Simulation summary

(112̄0) ordered Sn₀.₅Ge₀.₅ surface (P6₃mc, No. 186), 8.6 Å film with H-terminated surfaces / r2SCAN / ionization potential: 4.83 eV